B-Ta2O5 (C2/c), Sn_Ta by G₀W₀@r2SCAN + r2SCAN relaxation energies (remark: the carriers may be the host's own; a charge may not be stable; the host's gap is unsure; the carriers probably lie mostly on the host's atoms; not converged with the cell's size; not checked against measurements) -> (+/0) defect level above the top of the valence band 0.59 eV
rhombohedral LiNbO3 (R3c), Rh_Li by DD-RSH-CAM (remark: less sure for a partly filled d or f shell) -> (3+/2+) defect level above the top of the valence band 2.10 eV, (3+/2+) defect level below the bottom of the conduction band 4.09 eV, (2+/0) defect level above the top of the valence band 4.36 eV, (2+/0) defect level below the bottom of the conduction band 1.83 eV, (0/2-) defect level above the top of the valence band 5.53 eV, (0/2-) defect level below the bottom of the conduction band 0.66 eV